Computed values

At the ωB97X-D3(BJ) level, the transition state of the gas-phase protolysis Hf(CH3O)3I + HI → Hf(CH3O)2I2 + CH3OH (singlet path) shows a H···O separation in the nascent bond of 1.59 Å and a Mayer bond order between the bond-forming H and O atoms of 0.12.
According to ωB97X-D3(BJ), the product complex of the gas-phase protolysis Ti(CH3CH(CH3)O)4 + CH3OH → Ti(CH3CH(CH3)O)3(CH3O) + CH3CH(CH3)OH (singlet) has a H–O distance (bond formed in the reaction) of 0.97 Å and a H-O Mayer bond order (bond formed by the reaction) of 0.91.